## AgAl2Ni [R3m], (0001)-plane biaxial strain: -3%
GGA-PBEsol results
theoretical Eg: 0.0 eV